Simulation summary

compound	space group	case	functional	work function Φ [eV]
MnPd6In	P4/mmm	(001) surface plane, top layer PdIn, then 2 Pd	r²SCAN	4.5
Sc3CuO	Cmcm	(001) surface plane, top layer Sc, then O	r²SCAN	3.0
CaCu2Ge2	I4/mmm	(103) surface, ending in Cu over Ge	r²SCAN	4.0
SrRh6SiAs3	P-6m2	(11-20) surface, ending in As over 2 Rh	r²SCAN	4.0
VCoGe	Pnma	(001) surface plane, top layer Ge, then V	r²SCAN	4.4
LaMgPtGe2	I-4m2	(103) surface, ending in half a plane of Mg over Pt	r²SCAN	3.4
La2PtAs2	P63/mmc	(10-12) surface, ending in La over half a plane of Pt and As	r2SCAN+rVV10	2.6
Ca2Ni12P7	P-6	(11-20) surface, ending in Ca (out of Ca2P) over NiP and P	r²SCAN	3.4